- diamond cubic Si (Fd-3m), Os at an interstitial site (Os(i)), charge +1, spin 1/2, about D2d symmetry, nucleus: Si with 4 Si at 2.33 to 2.39 Å and 1 Os at 2.46 Å, 2.46 Å from the atom with the most spin, mean of 4 alike: r²SCAN on HSE06 geometries (remark: sensitive to the k-mesh) Voronoi atomic spin population ρ 0.077 electrons
- 4H-SiC (P63mc), Ti on the Si site (Ti(Si)), 4H polytype, charge -1, spin 1/2, on the quasi-cubic site of Si, about C1 symmetry, nucleus: Ti with 4 C at 2.02 to 2.12 Å, part of the defect and with the most spin: DD-PBE0 on HSE06 geometries (remark: not fully relaxed; sensitive to the k-mesh) Voronoi atomic spin population ρ 0.757 electrons
- monoclinic HfO2 (P21/c), La on Hf's site next to interstitial H, charge -1, spin 1/2, about C1 symmetry, nucleus: La with 7 O at 2.24 to 2.48 Å and 1 H at 2.83 Å, part of the defect, 3.51 Å from the atom with the most spin: DD-PBE0 on HSE06 geometries (remark: this charge is never the stable one) Voronoi atomic spin population ρ 0.004 electrons
- beta-Si3N4, vacancy–P defect pair (v(N)–P(Si)), charge -3, spin 1/2, on the N site with 3 Si at a mean 1.74 Å, about Cs symmetry, nucleus: Si with 4 N at 1.63 to 1.78 Å, 4.07 Å from the atom with the most spin: PBEsol on HSE06 geometries (remark: its atoms moved far from the named sites) Voronoi atomic spin population ρ 0.015 electrons